{"compound": "Zn2In4Se7S", "space_group": "Pm, no. 6", "method": "HSE06+D3(BJ)", "remark": "doubtful: it includes the strain energy of another functional's geometry", "energy of mixing ΔE_mix (reference states: ZnIn2S4 and ZnIn2Se4, both in space group R3m) [meV per atom]": 3.649}
{"compound": "Zn2In4SeS7", "space_group": "Pm, no. 6", "method": "r²SCANh", "remark": "doubtful: it includes the strain energy of another functional's geometry", "energy of mixing ΔE_mix (reference states: ZnIn2S4 and ZnIn2Se4, both in space group R3m) [meV per atom]": -1.137}